* monoclinic Sc₂YAlN₄ (C2/m): GGA-PBE lowest zone-center optical phonon frequency (negative if imaginary) -107.2 cm⁻¹
* h-BN (P63/mmc), -2% uniaxial strain along [11-20]: GFN1-xTB (tight binding) (remark: doubtful) hole effective mass (harmonic mean over directions) 1.236 mₑ
* tetragonal tungsten triselenide (WSe₃) (P-42₁m): GGA-PBE average volume per atom 43.6 Å3/atom
* cubic zirconium nitride fluoride (ZrNF) (P-43m): revPBE average volume per atom 12.5 Å3/atom
* orthorhombic TaW₂ (Fmmm), -0.75% biaxial strain in the (001) plane: GGA-PBE a-axis length 3.192 Å, lattice parameter b 4.539 Å, c 13.72 Å, ρ_calc 18.33 g/cc, mean nearest-neighbour distance 2.747 Å, shortest Ta–X distance (X in the first shell) 2.775 Å
* cubic TiW (Pm-3m), -1% biaxial strain in the (001) plane: GGA-PBEsol lowest zone-center optical phonon frequency (negative if imaginary) 247.5 cm⁻¹
* ZrNCl, sheet, -1.5% uniaxial strain in its plane, at right angles to a shortest lattice vector: GGA-PBEsol lowest zone-center optical phonon frequency (negative if imaginary) 120.2 cm⁻¹
* tetragonal ordered Hf₀.₇₅Ti₀.₂₅O₂ (P-4m2): GGA-PBEsol average volume per atom 10.6 Å3/atom
* trigonal CoNiTe₂ (P-3m1): r²SCAN average DOS within approximately ±0.2 eV of the Fermi level 0.677 states/eV per atom, Fermi velocity averaged over the Fermi surface 3.578 10⁵ m/s
* trigonal Al₂Cu (P-3m1), +1% biaxial strain in the (0001) plane: LDA lowest zone-center optical phonon frequency (negative if imaginary) 164.0 cm⁻¹
* KCrAs2S7 (C2), +2.4% biaxial strain in the (001) plane, other dimensions held: GGA-PBEsol maximum site-projected spin moment 2.688 μ_B, energy relative to the unstrained structure 5.193 meV atom⁻¹, average in-plane stress (σxx + σyy)/2 (tensile > 0) 1.438 GPa
* cubic ordered Ge₀.₅Sn₂.₅N₄ (F-43m), -1.5% uniaxial strain along [001]: GGA-PBEsol energy relative to the unstrained structure 1.854 meV atom⁻¹, uniaxial stress (+ tensile, − compressive) -3.004 GPa